First-principles data

Formula, Space group, System, Method, Shortest H-N distance [Å], Distance of H from the nearest ideal N site [Å], Length of H's hop [Å]
molybdenum nitride (MoN), Pnma, "H diffusing interstitially, rate-limiting transition state for 3D diffusion, H adjacent to 1 N", r²SCAN, 1.30, 1.13, 0.95